With DD-r2SCAN, we obtain for Cr on Hf's site in monoclinic HfO2 (P21/c) (net spin 1 μB at charge +1 and 2 μB at charge 0) (remark: such values missed their lab check) an E_em^vert (e⁻ capture, initial q = +1) of 4.39 eV.